Compound, System, Theory, Remark, Bulk energy of the parent phase with respect to monoclinic P21/c bulk [meV per cation]
polar o-phase (Pca21) ZrO2 (011) film with 4 layers of metal ions and vacuum on both sides, "bare slab, polar direction along c, face labels follow the polarization of the bulk-truncated structure", r2SCAN on r2SCAN+rVV10 geometries, not checked against measurements, 50.0
3-cation-layer free-standing (111) slab of cubic P-43m HfO2, "bare surfaces, constrained to its original symmetry", r2SCAN on r2SCAN+rVV10 geometries, not checked against measurements, 176.4
polar o-phase (Pca21) Hf0.5Zr0.5O2 (001) film with 6 layers of metal ions and vacuum on both sides, "polar axis c, Hf and Zr in alternate planes, with 1 × (O²⁻ added on the positive face and O²⁻ taken off on the negative face) per 26 Å² cell, faces named by its polarization as cut", LDA on r2SCAN+rVV10 geometries, not checked against measurements, 43.9